Calculations on the etch step (*O)3Si(OH) + HF(g) → (*O)3SiF + H2O(g) (HF replacing OH) on amorphous SiO2 with 1.4 free OH per nm² (at the Si that starts bonded to O at 1.62, O at 1.64, O at 1.64 and O at 1.66 Å, whose 1.62 Å bond breaks, 1.45 nm² cell) with HSE06-D3(BJ)//r²SCAN+rVV10 (remark: one patch of a glass that a learned potential made; one site of one small amorphous model; the surface is metastable, as it has a lower form) yield a calculated gap of the thin slab with its surface states (before the step) of 6.90 eV, a highest occupied level of the slab (before the step, relative to vacuum) of -8.95 eV and a lowest unoccupied level of the slab (before the step, relative to vacuum) of -2.05 eV.
With HSE06-D3(BJ)//r²SCAN+rVV10, we obtain for the etch step (*Si)2(*SiH)SiH + HCl(g) → (*Si)2SiHCl + *SiH2 (HCl breaking the Si-Si dimer bond; biaxially strained by -2%) on (2×1) Si(100) with one hydrogen atom chemisorbed on each atom of the surface dimers (1.14 nm² supercell) (remark: its k-points omit Γ, so the gap may be too wide) a calculated gap of the thin slab with its surface states (before the step) of 2.11 eV, a highest occupied level of the slab (before the step, relative to vacuum) of -5.29 eV, a lowest unoccupied level of the slab (before the step, relative to vacuum) of -3.18 eV, a calculated gap of the thin slab with its surface states (at the transition state) of 2.04 eV and a calculated gap of the thin slab with its surface states (with the products adsorbed) of 2.10 eV.
With HSE06-D3(BJ)//r²SCAN+rVV10, we obtain for the etch step (*N)2(*NH)SiBr + H2O(g) → (*N)2SiBr(OH)···*NH2 (H2O adding across the Si-N back bond (to *NH)) on β-Si3N4(0001) (NH2: 6.0 nm⁻², NH: 6.0 nm⁻²) (1.50 nm² supercell) a calculated gap of the thin slab with its surface states (before the step) of 4.42 eV, a highest occupied level of the slab (before the step, relative to vacuum) of -5.16 eV, a lowest unoccupied level of the slab (before the step, relative to vacuum) of -0.74 eV and a calculated gap of the thin slab with its surface states (at the transition state) of 4.36 eV.